Calculated properties

WO₃ in the amorphous state, one N2 molecule, saddle point at a single cell's diffusion bottleneck, whose center is 3.34 Å from the closest atom of the guest-free glass, closest contact d(N–O) = 3.12 Å by r2SCAN+rVV10 (remark: a learned potential made the glass; its cells are open ones, with large voids; the gas only turns or shifts at the saddle; the barrier is only a lower bound for its path; a lower path may be missing) -> Bader charge of the molecule 0.00 e, bond length in the molecule 1.112 Å, largest displacement of an atom of the glass 0.03 Å, strain energy of the glass 0.00 eV
amorphous LaAlO3, one H2O molecule, at one cell's lowest site, centred 2.4 Å from the nearest atom of the undisturbed glass, closest contact H to O 1.48 Å, at rest by r2SCAN+rVV10 (remark: a learned potential made the glass; for the intact gas, which may also react with the glass) -> Bader charge of the molecule -0.09 e, longest bond length in the molecule 1.043 Å, largest displacement of an atom of the glass 0.21 Å, strain energy of the glass 0.39 eV
MgSiO₃ in the amorphous state, one H2O molecule, at one cell's bottleneck, in a ring of 1 Mg, 5 Si and 6 O atoms, centred 1.23 Å from the nearest atom of the undisturbed glass, closest contact H to O 1.51 Å, at the transition state by r2SCAN+rVV10 (remark: a learned potential made the glass; bonds of the glass change; for the intact gas, which may also react with the glass; one of the path's saddles is unconfirmed, so the barrier may be too low; a lower path may be missing) -> Bader charge of the molecule -0.05 e, longest bond length in the molecule 1.015 Å, largest displacement of an atom of the glass 1.16 Å, strain energy of the glass 2.15 eV
Y₂Si₂O₇ in the amorphous state, one triplet O2 molecule, at one cell's bottleneck, in a ring of 2 Y, 3 Si and 5 O atoms, centred 1.61 Å from the nearest atom of the undisturbed glass, closest contact O to O 2.32 Å, at the transition state by r2SCAN+rVV10 (remark: a learned potential made the glass; bonds of the glass change; the search can miss sites where the gas takes an electron or reacts; a lower path may be missing) -> Bader charge of the molecule -0.20 e, share of the free molecule's spin that stays on it 0.90, bond length in the molecule 1.236 Å, largest displacement of an atom of the glass 1.08 Å, strain energy of the glass 2.01 eV
Y₂O₃ in the amorphous state, one triplet O2 molecule, at the transition state in the bottleneck of one cell, centered 1.6 Å from the nearest atom of the unperturbed glass, shortest contact O···O 2.18 Å by r2SCAN+rVV10 (remark: a learned potential made the glass; bonds of the glass change; the search can miss sites where the gas takes an electron or reacts; for the intact gas, which may also react with the glass; the gas reacts beyond the saddle; counted from a lower form of the glass; the gas is partly an ion, which semilocal DFT favours; some of the gas's spin passes to the glass; one of the path's saddles is unconfirmed, so the barrier may be too low; a lower path may be missing) -> Bader charge of the molecule -0.64 e, share of the free molecule's spin that stays on it 0.64, bond length in the molecule 1.288 Å, largest displacement of an atom of the glass 1.20 Å, strain energy of the glass 1.45 eV
TiO₂ in the amorphous state, one N2 molecule, site of lowest insertion energy in one supercell, nearest atom of the unperturbed glass 2.07 Å from its center, tightest contact N–Ti 2.43 Å, thermal motion neglected by r2SCAN+rVV10 (remark: a learned potential made the glass) -> Bader charge of the molecule -0.08 e, bond length in the molecule 1.112 Å, largest displacement of an atom of the glass 0.44 Å, strain energy of the glass 0.54 eV
Al₃O₃N in the amorphous state, one triplet O2 molecule, saddle point at a single cell's diffusion bottleneck, whose center is 1.4 Å from the closest atom of the guest-free glass, closest contact d(O–Al) = 1.93 Å by r2SCAN+rVV10 (remark: a learned potential made the glass; bonds of the glass change; the search can miss sites where the gas takes an electron or reacts; for the intact gas, which may also react with the glass; the gas reacts beyond the saddle; the gas is partly an ion, which semilocal DFT favours; some of the gas's spin passes to the glass; a lower path may be missing) -> Bader charge of the molecule -0.78 e, share of the free molecule's spin that stays on it 0.62, bond length in the molecule 1.343 Å, largest displacement of an atom of the glass 1.11 Å, strain energy of the glass 2.61 eV, strain energy that stays once the gas is removed 0.29 eV
amorphous TiSi2O6, one HCl molecule, at one cell's bottleneck, in a ring of 3 Ti, 3 Si and 6 O atoms, centred 2.05 Å from the nearest atom of the undisturbed glass, closest contact H to O 2.16 Å, at the transition state by r2SCAN+rVV10 (remark: a learned potential made the glass; for the intact gas, which may also react with the glass) -> Bader charge of the molecule 0.00 e, bond length in the molecule 1.285 Å, largest displacement of an atom of the glass 0.64 Å, strain energy of the glass 0.86 eV
Hf₂Si₂O₅N₂ in the amorphous state, one H2O molecule, site of lowest insertion energy in one supercell, nearest atom of the unperturbed glass 2.21 Å from its center, tightest contact H–O 1.48 Å, thermal motion neglected by r2SCAN+rVV10 (remark: a learned potential made the glass; for the intact gas, which may also react with the glass) -> Bader charge of the molecule 0.00 e, longest bond length in the molecule 1.007 Å, largest displacement of an atom of the glass 0.48 Å, strain energy of the glass 0.54 eV
GeSe₂ in the amorphous state, one HCl molecule, saddle point at a single cell's diffusion bottleneck, whose center is 2.49 Å from the closest atom of the guest-free glass, closest contact d(H–Se) = 2.13 Å by r2SCAN+rVV10 (remark: a learned potential made the glass; one of the path's saddles is unconfirmed, so the barrier may be too low) -> Bader charge of the molecule -0.10 e, bond length in the molecule 1.331 Å, largest displacement of an atom of the glass 0.84 Å, strain energy of the glass 0.53 eV
amorphous SiOₓ with x = 1.5 (modelled as Si44O66), one triplet O2 molecule, at one cell's bottleneck, in a ring of 10 Si and 9 O atoms, centred 2.49 Å from the nearest atom of the undisturbed glass, closest contact O to O 2.65 Å, at the transition state by r2SCAN+rVV10 (remark: the glass is a bond-switching model; the search can miss sites where the gas takes an electron or reacts) -> Bader charge of the molecule -0.02 e, share of the free molecule's spin that stays on it 0.99, bond length in the molecule 1.223 Å, largest displacement of an atom of the glass 0.15 Å, strain energy of the glass 0.06 eV
GeS₂ in the amorphous state, one NH3 molecule, site of lowest insertion energy in one supercell, nearest atom of the unperturbed glass 2.07 Å from its center, tightest contact N–Ge 1.98 Å, thermal motion neglected by r2SCAN+rVV10 (remark: a learned potential made the glass; bonds of the glass change) -> Bader charge of the molecule 0.14 e, longest bond length in the molecule 1.040 Å, largest displacement of an atom of the glass 1.21 Å, strain energy of the glass 0.96 eV, strain energy that stays once the gas is removed 0.42 eV
SiBCN glass (H atomic fraction 8%, model stoichiometry Si₂₈B₂₄N₅₄C₈H₁₀), one NO molecule, at one cell's bottleneck, in a ring of 8 Si, 3 B and 11 N atoms, centred 1.95 Å from the nearest atom of the undisturbed glass, closest contact O to H 2.00 Å, at the transition state by r2SCAN+rVV10 (remark: the glass is a bond-switching model; the search can miss sites where the gas takes an electron or reacts; for the intact gas, which may also react with the glass) -> Bader charge of the molecule -0.13 e, share of the free molecule's spin that stays on it 0.94, bond length in the molecule 1.172 Å, largest displacement of an atom of the glass 0.16 Å, strain energy of the glass 0.19 eV